Simulation summary

When the reaction Zr(NMe2)4 → ZrC8H24N4(H)* (in which the surface's O-H bond parts, with what it took from the surface in brackets; Zr(NMe2)4 = tetrakis(dimethylamido)zirconium) on amorphous HfO$_2$ with 6.7 OH/nm² (1.19 nm² surface unit cell, gas-phase pressure of 10 Pa) is calculated with transition-state theory on optB88-vdW//r²SCAN+rVV10 (remark: r2SCAN+rVV10 missed its lab check on sticking probabilities; from a constrained structure, not a true saddle; one patch of a glass that a learned potential made; the product can fall back, so it assumes a further step that takes 1 s; with estimated vibrations), the log10(net TOF / s⁻¹) at 150 °C, without competing reactions is 4.2, the log10(net TOF / s⁻¹) at 250 °C, without competing reactions is 4.1, the log10(net TOF / s⁻¹) at 350 °C, without competing reactions is 1.3 and the log10(net TOF / s⁻¹) at 450 °C, without competing reactions is -1.7. When the reaction [C4H6O2]H* + RuO4 → [C4H6O2]ORuO2(OH)* at a full inhibitor layer of butanoic acid (bound by nPrCOOH + OH* → C4H7O2* + H2O; 3.4 per nm²) on amorphous SiO2 with 4.1 OH per nm² (1.45 nm² cell, gas at 10 Pa) is calculated with transition-state theory on optB88-vdW//r²SCAN+rVV10 (remark: not checked against measurements; one patch of a glass that a learned potential made; the slab has a lower form; with estimated vibrations), the log10(net TOF / s⁻¹) at 150 °C, without competing reactions is -4.4, the log10(net TOF / s⁻¹) at 250 °C, without competing reactions is -3.4 and the log10(net TOF / s⁻¹) at 350 °C, without competing reactions is -2.9. We ran transition-state theory on HSE06-D3(BJ)//r²SCAN+rVV10 on the reaction O-[C3H9Si]* + Ru(EtCp)2 → O-Ru(EtCp)* + [C3H9Si]EtCp (Ru(EtCp)2 = bis(ethylcyclopentadienyl)ruthenium) at a full inhibitor layer of (dimethylamino)trimethylsilane (bound by SiMe3(NMe2) + H* → SiC3H9* + C2H7N; 2.7 per nm²), less one molecule per cell, on amorphous Al$_2$O$_3$ with 7.2 OH/nm² (1.11 nm² surface unit cell, gas-phase pressure of 10 Pa) (remark: not checked against measurements; one patch of a glass that a learned potential made; the slab has a lower form; with estimated vibrations) and found that its log10(net TOF / s⁻¹) at 150 °C, without competing reactions is -39.6, its log10(net TOF / s⁻¹) at 250 °C, without competing reactions is -31.4 and its log10(net TOF / s⁻¹) at 350 °C, without competing reactions is -26.0. We ran transition-state theory on r²SCAN+rVV10 on the reaction Mo(PhEt)2 → C16H19Mo* + H* (by C-H scission; Mo(PhEt)2 = bis(ethylbenzene)molybdenum) on clean Ru(0001) (1.01 nm² surface unit cell, gas-phase pressure of 10 Pa) (remark: this method missed its lab check on sticking probabilities; a structure isn't fully relaxed; crowded by its periodic images; the adsorbed molecule has a nearly broken bond) and found that its log10(net TOF / s⁻¹) at 150 °C, without competing reactions is 4.2, its log10(net TOF / s⁻¹) at 250 °C, without competing reactions is 4.1, its log10(net TOF / s⁻¹) at 350 °C, without competing reactions is 4.1 and its log10(net TOF / s⁻¹) at 450 °C, without competing reactions is 4.0. When the reaction HfCl4 → HfCl3* + Cl* at a full inhibitor layer of 2,2,6,6-tetramethyl-3,5-heptanedione (enol) (bound by Hthd → C11H19O2* + ½ H2; 1.3 per nm²), less one molecule per cell, on bare W(110) (1.48 nm² cell, gas at 10 Pa) is calculated with transition-state theory on r²SCAN+rVV10 (remark: not checked against measurements; the product can fall back, so it assumes a further step that takes 1 s; with estimated vibrations), the log10(net TOF / s⁻¹) at 150 °C, without competing reactions is -1.1, the log10(net TOF / s⁻¹) at 250 °C, without competing reactions is -0.8 and the log10(net TOF / s⁻¹) at 350 °C, without competing reactions is -0.6. When the reaction N-H* + Ru(PhEt)(Et-chd) → N-Ru(Et-chd)(PhEt·H)* (Ru(PhEt)(Et-chd) = (1-ethyl-1,4-cyclohexadiene)(ethylbenzene)ruthenium) at a full inhibitor layer of butanal (bound by butanal → C4H8O*; 0.9 per nm²) on amorphous Si$_3$N$_4$ surface with 4.3 NH$_2$ nm⁻² and 4.3 NH nm⁻² (1.16 nm² surface unit cell, gas-phase pressure of 10 Pa) is calculated with transition-state theory on rev-vdW-DF2//r²SCAN+rVV10 (remark: not checked against measurements; an unconfirmed saddle; its edge-sharing tetrahedra may be unusually reactive; one patch of a glass that a learned potential made; the product can fall back, so it assumes a further step that takes 1 s; the slab has a lower form; with estimated vibrations), the log10(net TOF / s⁻¹) at 150 °C, without competing reactions is -20.0, the log10(net TOF / s⁻¹) at 250 °C, without competing reactions is -19.1 and the log10(net TOF / s⁻¹) at 350 °C, without competing reactions is -18.6. When the reaction HfCl4 → HfCl3* + Cl* at a full inhibitor layer of 3-hexyne (bound by hexyne → C6H9* + ½ H2; 3.3 per nm²), less one molecule per cell, on clean Mo(110) (1.54 nm² surface unit cell, gas-phase pressure of 10 Pa) is calculated with transition-state theory on r²SCAN+rVV10 (remark: not checked against measurements; from a constrained structure, not a true saddle; the rate leaves out the wait in a deeper state, so may be far too fast; the top may be a constrained point on the way into the layer; with estimated vibrations), the log10(net TOF / s⁻¹) at 150 °C, without competing reactions is 2.9, the log10(net TOF / s⁻¹) at 250 °C, without competing reactions is 2.3 and the log10(net TOF / s⁻¹) at 350 °C, without competing reactions is 2.0. We ran transition-state theory on r²SCAN+rVV10 on the reaction EtOH → OEt* + H* (by O-H scission, with the H going to the surface's N; EtOH = ethanol) on clean TiN(100) surface (1.16 nm² surface unit cell, gas-phase pressure of 10 Pa) (remark: this method missed its lab check on sticking probabilities; the product can fall back, so it assumes a further step that takes 1 s) and found that its log10(net TOF / s⁻¹) at 150 °C, without competing reactions is -2.5, its log10(net TOF / s⁻¹) at 250 °C, without competing reactions is -4.4, its log10(net TOF / s⁻¹) at 350 °C, without competing reactions is -5.7 and its log10(net TOF / s⁻¹) at 450 °C, without competing reactions is -6.6. We ran transition-state theory on rev-vdW-DF2//r²SCAN+rVV10 on the reaction Hf(NMe2)4 → C8H23HfN4* + H* (by C-H scission; Hf(NMe2)4 = tetrakis(dimethylamido)hafnium) at a full inhibitor layer of butyl(dimethylamino)dimethylsilane (bound by SiMe2(nBu)(NMe2) → SiC8H20N* + ½ H2; 1.3 per nm²) on bare Cu(111) (1.48 nm² cell, gas at 10 Pa) (remark: not checked against measurements; assumes that the H is carried off; with estimated vibrations) and found that its log10(net TOF / s⁻¹) at 150 °C, without competing reactions is -13.7, its log10(net TOF / s⁻¹) at 250 °C, without competing reactions is -12.2 and its log10(net TOF / s⁻¹) at 350 °C, without competing reactions is -11.0.